Calculated properties

| Formula | System | Functional | Remark | log10 of the reverse reaction rate per site in s⁻¹ at unit coverages and 300 °C |
|---|---|---|---|---|
| Mo–I bond scission in MoI* to give Mo* and I* on Si-modified Mo(110) (14.3 Si adatoms per nm²) | slab cell with a surface area of 1.12 nm² | harmonic transition-state theory on r²SCAN+rVV10//rev-vdW-DF2 | the same calculation in rev-vdW-DF2 missed its lab check on clean surfaces' barriers; the surface itself rearranges; the layer rearranges into a higher form than its reference, and a lower one may exist | 12.6 |